When CuClF in Pmmn is calculated with r²SCAN+rVV10, the magnetic moment is 0.00 μB/atom.